InGaZnO₄ (IGZO) (#10), aluminum-oxygen pair (Al_{Ga}–Oᵢ), Ga and Zn ordered in rows, charge +2, atom: Zn with 5 O at 1.94 to 2.29 Å, 2.8 Å from the defect / r²SCAN ΔSCF (remark: such values missed their lab check, which had only other elements) / core-level Zn 2p binding-energy shift (relative to the perfect crystal): 1.06 eV / initial-state part of the Zn 2p shift (relative to the perfect crystal): 1.07 eV / final-state (screening) part of the Zn 2p shift (relative to the perfect crystal): -0.01 eV